DFT results

CdZnTe2 (Cm)
functional: PBEsol
harmonic average of the effective mass of holes over crystal directions: 0.188 m0

SrCdSbF (P4/nmm)
functional: PBEsol
remark: doubtful
harmonic average of the effective mass of holes over crystal directions: 0.282 m0

PbSbAsO6 (P-31c), +1.2% biaxial strain in the (0001) plane
functional: PBEsol
harmonic average of the effective mass of holes over crystal directions: 0.671 m0
ΔE vs. the undeformed cell: 3.385 meV atom⁻¹
average in-plane stress (tensile positive): 3.470 GPa

Hf2SnSiO8 (#35), +0.75% biaxial strain in the (010) plane
functional: PBE
harmonic average of the effective mass of holes over crystal directions: 2.020 m0
ΔE vs. the undeformed cell: 1.826 meV atom⁻¹
average in-plane stress (tensile positive): 3.724 GPa

Zn4SnGeSi2N8 (#1)
functional: PBEsol
harmonic average of the effective mass of holes over crystal directions: 0.650 m0

CdSeMoO6, sheet, -1.5% biaxial strain in its plane
functional: WC
harmonic average of the effective mass of holes over crystal directions: 2.215 m0
ΔE vs. the undeformed cell: 2.799 meV atom⁻¹
mean in-plane 2D stress (positive = tensile): -2.049 N/m

PbSi2N4 (#6)
functional: LDA
remark: doubtful
harmonic average of the effective mass of holes over crystal directions: 2.280 m0

Ga2CS (R3m)
functional: r2SCAN+rVV10
harmonic average of the effective mass of holes over crystal directions: 0.310 m0

AuScO2 (#194), +3% biaxial strain in the (0001) plane, other dimensions held
functional: GLLB-SC
harmonic average of the effective mass of holes over crystal directions: 0.948 m0

paraelectric LiNbO3
functional: LDA
remark: doubtful
harmonic average of the effective mass of holes over crystal directions: 1.657 m0

In4Se3S (#160)
functional: PBE+D3(BJ)
remark: doubtful: the gap is so narrow that the bands may be inverted
harmonic average of the effective mass of holes over crystal directions: 0.078 m0

Ge2OF5 (#12)
functional: PBEsol
remark: doubtful
harmonic average of the effective mass of holes over crystal directions: 2.124 m0